N-phase sodium niobate by HSE06+BSE -> lowest direct exciton binding energy 0.709 eV, BSE refractive index at 589 nm 2.298
1T-hafnium diselenide, uniaxial strain ε = -2.4% along [11-20] by PET-OMAD-S+D3(BJ) (machine-learned potential) (remark: without LO-TO splitting) -> top zone-centre optical mode 228 cm-1
HfZrCTe [P-6m2] by PBEsol (remark: without LO-TO splitting) -> top zone-centre optical mode 543 cm-1
ordered CaCuSi0.5Ge0.5 [P-6m2, no. 187], at the lattice parameters of Ca2Zn2SiGe by HSE12+SOC (remark: without LO-TO splitting) -> top zone-centre optical mode 259 cm-1
PbB2SnO6 [R-3, no. 148] by PBEsol -> volume per atom 12 A^3/atom
BaMoO4 [I41/amd] by r2SCAN -> theoretical density 4.304 g cm⁻³, average nearest-neighbor distance 1.927 angstrom, unit-cell parameter a 8.012 angstrom, length of lattice vector c 7.146 angstrom, shortest Mo nearest-neighbor distance 1.773 angstrom; vs observed: BaMoO4 (scheelite, I41/a): density = 4.975 g/cm³
BaPb2I6 [R-3m] by rVV10 -> electron effective mass m* 0.35 mₑ
MgCuGa [I4mm, no. 107], at the lattice parameters of MgPdGa by LDA -> calculated band gap Eg 0.0 eV
ordered Ga0.75Al0.25P0.5As0.5 [P3m1, no. 156] by optB88-vdW -> volume per atom 22 A^3/atom
In4AlN5 [Imm2], +2.4% uniaxial strain along [010], other dimensions held by r2SCAN -> average nearest-neighbor distance 2.069 angstrom, shortest bond length from Al to its first coordination sphere 1.914 angstrom, largest Al–ligand distance in the first coordination shell 1.985 angstrom
In4BAs5 [R3m, no. 160] by LDA (remark: doubtful: it includes the strain energy of another functional's geometry) -> formation energy per atom 0.1 eV/atom
LaPt3Al2 [P6/mmm, no. 191] by r2SCAN+SOC -> volume per atom 18 A^3/atom
ZrB [Cmcm] by r2SCAN -> theoretical density 6.252 g cm⁻³, average nearest-neighbor distance 2.220 angstrom, average distance between Zr and its 7 nearest neighbours 2.594 angstrom; vs observed: ZrB (NaCl type, Fm-3m): density = 6.7 g/cm³ (X-ray)
Rb2AuBr [R-3m, no. 166] by DD-RSH-CAM -> calculated smallest direct gap 4.522 eV
Mn2Co3RuSn2 [Fmmm, no. 69] by PBEsol -> ΔE_mix vs. P4/mmm MnCo2Sn and P4/mmm MnRu2Sn 36.38 meV atom⁻¹, Poisson's ratio (Hill) 0.312, longitudinal wave velocity of the polycrystalline aggregate 5.632 km/s, polycrystalline transverse sound velocity 2.944 km/s, ΘD (elastic) 412.2 K
B3As2Sb [P3m1], -1.5% biaxial strain in the (10-10) plane by PET-OMat-S (machine-learned potential) -> volume per atom 15 A^3/atom
ordered LiTa0.5Nb0.5O2 [P-3m1, no. 164], superlattice with a 2 + 2 repeat by PBEsol -> theoretical density 7.755 g cm⁻³, average nearest-neighbor distance 2.110 angstrom, unit-cell parameter a 2.889 angstrom, length of lattice vector c 20.84 angstrom, average distance between Nb and its 6 nearest neighbours 2.125 angstrom, average distance between Ta and its 6 nearest neighbours 2.133 angstrom
Co2Al2Ge [C2/m, no. 12] by r2SCAN -> volume per atom 13 A^3/atom
Co2RuSi2 [I4/mmm, no. 139] by PBEsol -> formation energy per atom -0.2 eV/atom
ZnAlAsSe [R3m, no. 160] by HSE06 -> volume per atom 23 A^3/atom
Fe2CoPt2Ni [P4mm] by EAM (force field) -> bulk modulus B0 187 GPa
LiAgZnIn [F-43m, no. 216] by HSE12 (remark: without LO-TO splitting) -> top zone-centre optical mode 309 cm-1
Ta2TiV2N5 [P3m1] by r2SCAN -> formation energy per atom -1.3 eV/atom
AlB2 [P6/mmm] by r2SCAN -> density of electronic states g(E) within roughly 0.4 eV on either side of the Fermi level 0.118 states/eV per atom